First-principles data

At the PBE level, In2BAs3 (space group #119) (on the lattice of Ga2BAs3) (remark: doubtful) shows a near-Fermi-level density of states (DOS, window half-width ≈ 0.2 eV) of 0.069 states/eV per atom.